Calculated properties

Calculations on CsAgH2Cl4 in I222 with r2SCAN+rVV10 shifted to the HSE06 gap yield a refractive index at 589 nm (along a) of 1.76, a refractive index at 589 nm (along b) of 1.71 and a refractive index at 589 nm (along c) of 1.65.
With r2SCAN shifted to the HSE06 gap, we obtain for Li3TbY2Se6 (lithium terbium yttrium selenide) in C2/m (remark: 4f levels left out) a calculated onset above band gap of 1.14 eV, an onset of direct absorption at 10 per μm of 3.56 eV, a direct absorption at 589 nm of 0.00 per μm and an efficiency of an ideal solar cell 0.5 μm thick by direct absorption of 0.8 %.
With HSE, we obtain for Sr4Fe3InO12 in Im-3m a calculated band gap of 0.00 eV.
Calculations on Gd3Cu2CmO8 in P4mm with r²SCAN yield a formation energy with spin-orbit coupling of -2.835 eV/atom and a states at Fermi level with spin-orbit coupling of 0.26 per eV per atom.
Calculations on Au8In2Sb in P-1 with r²SCAN yield a quadrupole coupling size (Sb) of 139 MHz and a highest NQR line (Sb) of 39.3 MHz.
With r²SCAN, we obtain for HfZr3 intermetallic in P6_3/mmc an interband ε2 (3 eV) of 17 and an interband ε2 (5 eV) of 8.2.
With r²SCAN, we obtain for Ca2Mg12Pd7 intermetallic in P-6 an elastic constant (C11) of 90.4 GPa, an elastic constant (C12) of 50.5 GPa, an elastic constant (C13) of 55.0 GPa, an elastic constant (C33) of 72.7 GPa and an elastic constant (C44) of 32.0 GPa.
Calculations on CeAg2S3 (cerium silver sulfide) in Cmmm with HSE yield a calculated band gap of 0.69 eV.
With r²SCAN, we obtain for Ru2InSn in P4/mmm an interband ε2 (3 eV) of 13 and an interband ε2 (5 eV) of 6.4.
Calculations on Ba2CuAu4Ga3 intermetallic in P-4m2 with r²SCAN yield a quadrupole coupling size (Cu) of 14.2 MHz and a highest NQR line (Cu) of 7.12 MHz.
Calculations on BaYAuTe3 in P21/m with r2SCAN with spin–orbit coupling yield a valence spin splitting of 0.00 meV, a valence spin splitting coefficient α of 0.00 eV Å, a conduction spin splitting of 0.00 meV and a conduction spin splitting coefficient α of 0.00 eV Å.
With r²SCAN, we obtain for Gd2VO4(PO4) in I-4m2 a magnetic moment of 0.00 μB per atom.
With r²SCAN, we obtain for NaAgPuS3 (sodium silver plutonium sulfide) in P2_1/m a nearest neighbours (Ag–S) of 2.48 Å, a nearest neighbours (Pu–S) of 2.62 Å and a nearest neighbours (Na–S) of 2.81 Å.
Calculations on SrScPt intermetallic in P4/nmm with r²SCAN yield a nearest neighbours (Sc–Pt) of 2.72 Å and a nearest neighbours (Sr–Pt) of 3.46 Å.
With r2SCAN+rVV10, we obtain for RbAc5Se8 (rubidium actinium selenide) in I-4 an electrons per atom (filled shells, Rb 4p) of 6.0, a band centre from the valence band top (filled shells, Rb 4p) of -9.81 eV, an electrons per atom (filled shells, Ac 6d) of 1.8, an electrons per atom (filled shells, Ac 5f) of 0.5, a band centre from the valence band top (filled shells, Ac 5f) of -2.57 eV and an electrons per atom (filled shells, Se 4p) of 4.6.
With r²SCAN, we obtain for Sc12Co6Pt intermetallic in Im-3 a magnetisation of 0.011 T and a spin polarisation at Fermi level of 37 %.